DFT results

According to DFT-HSE06, Al on Si's site next to interstitial Fe in diamond cubic Si (Fd-3m) (charge 0, spin 3/2, about Cs symmetry, nucleus: Si with 4 Si at 2.32 to 2.35 Å, 4.82 Å from the atom with the most spin) (remark: the isotropic part lacks core polarization) has a smallest-magnitude principal value of the ²⁹Si hyperfine tensor of -6.98 MHz, a ²⁹Si hyperfine parameter A_2 (principal values ordered by magnitude) of -6.99 MHz and a ²⁹Si principal hyperfine coupling constant of largest magnitude of -10.5 MHz.